According to r²SCAN+rVV10, t-ZrO2 (space group P42/nmc) co-doped with 6.25% La and 6.25% Gd on cation sites plus 3.12% compensating V_O per O site (stress-free, one quasi-random Zr28La2Gd2O62 cell) has an effective coordination number of oxygen of 3.4 and a mean O bond length of 2.175 Å. According to r²SCAN+rVV10, tetragonal (P42/nmc) ZrO2 co-doped with 12.5 at.% Gd and 12.5 at.% Ta (cation basis) (stress-free, one quasi-random Zr24Gd4Ta4O64 cell) has an effective coordination number of oxygen of 3.1 and a mean O bond length of 2.139 Å. According to r²SCAN+rVV10, Ca-doped m-Hf0.5Zr0.5O2 (P21/c), 6.25 cat% Ca, with 3.12% compensating O vacancies (clamped to the polar phase's (001) plane at -2% biaxial strain, in its own lowest orientation, one quasi-random Hf15Zr15Ca2O62 cell) has an effective coordination number of oxygen of 3.3 and a mean O bond length of 2.114 Å. At the r²SCAN+rVV10 level, Hf0.5Zr0.5O2:Be (Pca2₁, 3.12% cation-site substitution, 1.56% of O sites vacant for charge balance) ((001) film at +2% biaxial strain, one quasi-random Zr16Hf15BeO63 cell) shows an effective coordination number of oxygen of 3.2 and a mean O bond length of 2.117 Å.